Simulation summary

H/Ge(110) at a coverage of one H on every top-layer Ge atom, etch step (*Ge)(*GeH)2Ge(NH2) + HCl(g) → (*Ge)(*GeH)GeCl(NH2) + *GeH2 (HCl breaking the Ge-Ge chain bond), 1.36 nm² supercell; r²SCAN+rVV10; interatomic distance between the newly bonded Ge and Cl atoms in the product 2.24 angstrom; interatomic distance between the newly bonded Ge and H atoms in the product 1.54 angstrom